Computed values

formula & system & method & remark & vertical CTL from q = -1 to q = -2 with respect to the Si$_{0.5}$Ge$_{0.5}$ VBM [eV] & relaxation energy after the vertical transition from charge -1 to -2 [eV] & vertical CTL from q = -2 to q = -1 with respect to the Si$_{0.5}$Ge$_{0.5}$ VBM [eV] & relaxation energy after the vertical transition from charge -2 to -1 [eV] & offset ΔQ of the potential energy minima in the configuration coordinate diagram, -1/-2 [amu^½ Å] \\
\hline
Si vacancy near the heterointerface of Si$_{0.5}$Ge$_{0.5}$ coherently grown on Si(001) & 4.9 Å into the Si0.5Ge0.5 from interface 1, at a site bonded to 2 Ge + 2 Si & HSE06 hybrid DFT & one site in one model; this method missed its lab check & 0.72 & 0.12 & 0.43 & 0.17 & 3.2 \\